First-principles data

Task: estimate the HSE06 result for ordered WS$_{1.25}$Se$_{0.75}$ (space group No. 6) (Pm order with 55% unlike pairs) (remark: doubtful: it includes the strain energy of another functional's geometry).
Answer: E − E(Pm order, 35% unlike pairs) -7.680 meV per atom